Computed values

When the (10-10) face of hexagonal titanium orthosilicate (TiSiO4) (space group P6_3mc) (slab thickness = 4.8 Å) is calculated with DFT (LDA), the EA is 5.78 eV.